Calculated properties

With r2SCAN+rVV10, we obtain for AsH3 adsorbed on amorphous SiO2 with 4.1 OH per nm² (1.45 nm² cell) (remark: not checked against measurements; one patch of a glass that a learned potential made; the slab has a lower form) an energy change on adsorption of the intact molecule (negative if bound) of -0.42 eV.